Within r²SCAN+U, Sr2NiF6 in P42/mnm is found to have an effective density of valence states at 300 K of 1.8e+21 per cm³, a distance to the next valence band of its spin of 0.00 eV and a distance to the valence top of the other spin of 0.26 eV.
Within r²SCAN+U shifted to the HSE06 gap, yavapaiite-type BaMo(PO4)2 is found to have a refractive index at 589 nm (at 19° from b) of 1.80, a refractive index at 589 nm (at 23° from c) of 1.82 and a refractive index at 589 nm (at 21° from a) of 1.94.